compound; symmetry; method; result
tetragonal Au2NiAl; P4mm; DFT-r2SCAN; "ε″ (interband, 0.5 eV) 60; ε″ (interband, 0.75 eV) 54; ε″ (interband, 1 eV) 27; ε″ (interband, 1.25 eV) 24; ε″ (interband, 1.5 eV) 18; ε″ (interband, 2 eV) 12"
cubic TiMnRuGa; F-43m; DFT-r2SCAN; B0 146 GPa
orthorhombic NdPdGe2; Cmcm; DFT-r2SCAN; "reflectivity (450 nm) 49 %; reflectivity (550 nm) 52 %; reflectivity (633 nm) 53 %; reflectivity (650 nm) 53 %"
monoclinic La6Se5; C2/m; r2SCAN+rVV10; "average QTAIM atomic volume of La 28.1 Å^3; average QTAIM atomic volume of Se 32.7 Å^3"
orthorhombic LaY3V4O16; C222; DFT-r2SCAN; "5d-projected electron count per La site in the occupied bands 1.1; DOS-weighted average of E − E_VBM over occupied La 5d states -2.50 eV; 4f-projected electron count per La site in the occupied bands 0.2; DOS-weighted average of E − E_VBM over occupied La 4f states -1.53 eV; 4d-projected electron count per Y site in the occupied bands 1.1; DOS-weighted average of E − E_VBM over occupied Y 4d states -2.50 eV"
tetragonal Sr2TiPt4Sn3; P-4m2; DFT-r2SCAN; atomic volume 22.6 Å³/atom
NbRhZn; P-62m; DFT-r2SCAN; "dNN(Rh–Zn) 2.61 Å; dNN(Nb–Rh) 2.71 Å"
SnSbAsSe; R3m; r2SCAN+rVV10; "hole eff. mass (ab plane) 3.5 m_e; hole effective mass along the c axis 0.23 m_e"
orthorhombic SrAu4Al; Cmcm; DFT-r2SCAN; "real dielectric function ε1(633 nm) -18; imaginary part of the relative permittivity at 633 nm 15"
TiPd12Cu3; P4/mmm; DFT-r2SCAN; ΔHf -0.22 eV/atom
GdGaO3; Pnma; DFT-r2SCAN; "modulus of rigidity (G) 90.5 GPa; Young's modulus 235 GPa; Poisson ratio 0.30; mass density 8.14 g/cm^3; incompressibility K 196 GPa; Ranganathan–Ostoja-Starzewski anisotropy index 0.21"
ZrPdZn4; P6/mmm; DFT-r2SCAN; DOS at the Fermi level 0.27 per eV per atom